First-principles data

We ran LDA on a neutral silicon-site vacancy (V_Si) in TiSiO4 [F-43m] (24-site supercell, all Δμ = 0 relative to the elemental phases) (remark: doubtful: it includes the strain energy of another functional's geometry) and found that its defect formation enthalpy ΔH_f is 17.42 eV. We ran LDA on the neutral yttrium self-interstitial (Y_i) in YLa5As6 [C2/m] (36-site supercell, all Δμ = 0 relative to the elemental phases) (remark: doubtful: it includes the strain energy of another functional's geometry) and found that its defect formation enthalpy ΔH_f is 1.35 eV. We ran r2SCAN-L on a neutral H interstitial in WMo2VSe8 [Pmm2] (24-atom cell, from the pure elements) (remark: doubtful: it includes the strain energy of another functional's geometry) and found that its defect formation enthalpy ΔH_f is -0.14 eV. We ran LDA on a neutral nickel-site vacancy (V_Ni) in Al5Ni [I4/mcm] (48-atom cell, Ni-rich growth conditions) (remark: doubtful: it includes the strain energy of another functional's geometry) and found that its defect formation enthalpy ΔH_f is 2.79 eV. We ran SevenNet-l3i5 (machine-learned potential) on the neutral oxygen self-interstitial (O_i) in SrBaSe2O6 [R-3] (30-site supercell, all Δμ = 0 relative to the elemental phases) and found that its defect formation enthalpy ΔH_f is -0.66 eV. When neutral antisite tantalum on the copper sublattice (Ta_Cu) in CuTaGe [Pnma] (24-site supercell, all Δμ = 0 relative to the elemental phases) is calculated with PBEsol, the defect formation enthalpy ΔH_f is 1.08 eV. We ran HSE06 on a neutral In-on-Al antisite in In3AlSb4 [P3m1] (32-atom cell, from the pure elements) (remark: doubtful: it includes the strain energy of another functional's geometry) and found that its defect formation enthalpy ΔH_f is -0.01 eV. When a neutral Ta vacancy in Ca2MnTaO6 [P21/m] (40-atom cell, from the pure elements) is calculated with r2SCAN, the defect formation enthalpy ΔH_f is 11.05 eV. When a neutral Si vacancy (site 2 of 4) in Si2CGe [Pmc21] (32-atom cell, from the pure elements) is calculated with HSE06 (remark: doubtful: it includes the strain energy of another functional's geometry), the defect formation enthalpy ΔH_f is 2.08 eV. We ran MACE-MPA-0 (machine-learned potential) on a neutral zirconium-site vacancy (V_Zr) (17-fold site) in Pb3Zr5P [P63/mcm] (36-site supercell, all Δμ = 0 relative to the elemental phases) and found that its defect formation enthalpy ΔH_f is 2.31 eV. When neutral antisite gallium on the zinc sublattice (Ga_Zn) in GaZn2LiSe4 [I-42m] (40-site supercell, all Δμ = 0 relative to the elemental phases) is calculated with PBEsol, the defect formation enthalpy ΔH_f is 1.22 eV. We ran SevenNet-0+D3(BJ) (machine-learned potential) on a neutral Ti-on-Ge antisite in ZrTi2GeO8 [Cmm2] (48-atom cell, from the pure elements) and found that its defect formation enthalpy ΔH_f is -4.41 eV. We ran MACE-MPA-0 (machine-learned potential) on a neutral Co vacancy in TiCo [Pnma] (32-atom cell, Co-rich) and found that its defect formation enthalpy ΔH_f is 1.52 eV. We ran MACE-MPA-0+D3(BJ) (machine-learned potential) on the neutral selenium self-interstitial (Se_i) in Zn6S4SeTe [Cm] (36-site supercell, all Δμ = 0 relative to the elemental phases) and found that its defect formation enthalpy ΔH_f is 2.12 eV. When a neutral Au vacancy in RhAuCu2 [P4/mmm] (32-atom cell, from the pure elements) is calculated with PBEsol, the defect formation enthalpy ΔH_f is 1.18 eV. When a neutral palladium-site vacancy (V_Pd) in Pd2Y3Si3 [P21/m] (32-site supercell, all Δμ = 0 relative to the elemental phases) is calculated with r2SCAN, the defect formation enthalpy ΔH_f is 2.55 eV.